Computed values

According to r²SCAN+rVV10, the clean Cu(110) surface after uptake of 1.4 I atoms/nm² (0.72 nm² cell) (remark: from a provisional projection) has a pre-modification mean ICOHP of the Cu-Cu back bonds that survive, at surface Cu that becomes bonded to 1 added I of -0.93 eV and an average back-bond ICOHP to Cu after surface modification (unbroken bonds, surface Cu with 1 added I) of -0.89 eV.